Within HSE06 on r2SCAN geometries, heavily zinc-doped GaAlAs2 (P-4m2) with 12.5% gallium-site substitution (1.4×10²¹ cm⁻³) (neutral dopants arranged periodically in an ordered alloy, fixed undoped r2SCAN cell, without spin-orbit interaction) (remark: not checked against measurements) is found to have a number of valence-band holes per acceptor of 1 and a calculated bandgap of the undoped material of 1.824 eV.

An ordered monolayer of the sulfonic acid C6H6O3S (R-SO3H → RSO3* + ½ H2, R = phenyl) on clean Ni(111) (4.81 molecules/nm², 2 per cell) was studied in rev-vdW-DF2, where its average number of bonds formed with the substrate equals 3 per molecule and its mean O_ads–Ni_surf bond length equals 2.10 angstrom.

An O atom (of a hydroxyl; neighbours Ga at 1.92 Å (which has 4 O), In at 2.17 Å (6 O), In at 2.46 Å (6 O); H at 0.998 Å; 1.0 Å from the defect) at interstitial H (charge +1; as a hydroxyl; nearest metals Ga at 2.5 Å, In at 2.6 Å, Ga at 2.6 Å, In at 2.7 Å and In at 2.8 Å) in amorphous multicomponent oxide with In, Ga and Zn cations in a mole ratio of 3:2:1 was studied in LAK with a full core hole on r2SCAN geometries (remark: such values missed their lab check; a learned potential made the glass), where its change in oxygen K-edge X-ray absorption onset energy from that of the same atom without the defect equals 2.50 eV and its O K-edge absorption centroid shift relative to the same atom without the defect equals 1.16 eV.

The reaction Si-O + H2 → Si-H + H-O of one molecule with one Si-O bond in a-Zn2SiO4 (molecule-free reference, representative r(Si–O) = 1.6 Å, attacked Si bonded to 4 O, leaving O to 1 Si and 2 Zn at 96° and 149° to the bond) was studied in r2SCAN+rVV10 (remark: a learned potential made the glass), where its attacked-Si Bader charge equals 3.21 e and its net Bader charge on the departing O equals -1.50 e.

The reaction Me* + H* → CH4 (ligand's removal by adsorbed hydrogen; following CH4 → Me* + H*) on clean Ta(110) (surface cell area 1.23 nm²) was studied in rev-vdW-DF2//r2SCAN+rVV10 (remark: not checked against measurements), where its energy change of reaction, final state = separated products equals 1.33 eV, its reaction energy ΔE before by-product desorption, products adsorbed equals 1.23 eV and its product desorption energy equals 0.10 eV.

the elementary step AlH(CH3)2* → AlH(CH3)* + CH3* on IrAl(110) (Al/Ir termination) precovered with 7.8 CH3 per nm² (1.02 nm² surface supercell) was studied in harmonic transition-state theory on rev-vdW-DF2 (remark: this method missed its lab check on clean surfaces' barriers; the saddle has no imaginary mode on a rigid slab; the surface itself rearranges; the layer rearranges into a higher form than its reference, and a lower one may exist; any barrier to entering the layer is left out), where its common logarithm of the reaction probability per surface collision from the gas phase at 300 °C, layer blocking not included equals -17.4.

Si-on-Hf substitutional defect near the amorphous HfO2/amorphous SiO2 heterointerface (7-coordinated site (all O) in amorphous HfO2, 0.3 Å away from interface 2) was studied in r2SCAN meta-GGA (remark: one site in one model; a metastable level in HSE06; the glass itself may hold the carrier; not converged with the cell's size; the same calculation in HSE06 missed its lab check), where its thermodynamic transition level ε(-1/-2) relative to the valence band maximum of amorphous HfO2 equals 3.88 eV.

B on Si's site next to Ga on Si's site in 4H-SiC (P63mc) (4H polytype, charge -1, C1 symmetry, local vibrational mode: the 3rd highest of 3, in a phonon gap) was studied in r2SCAN meta-GGA, where its fractional contribution to the mode kinetic energy from a C neighbour 1.68 Å away from the B of the defect equals 0.32, its kinetic energy distribution (KED) fraction for the B atom in the defect equals 0.16, its fractional contribution to the mode kinetic energy from a C neighbour 1.85 Å away from the B of the defect equals 0.13, its mode KE fraction on one nearby Si equals 0.07, its fractional contribution to the mode kinetic energy from a C neighbour 1.76 Å away from the B of the defect equals 0.03 and its fractional contribution to the mode kinetic energy from a C neighbour 1.75 Å away from the B of the defect equals 0.02.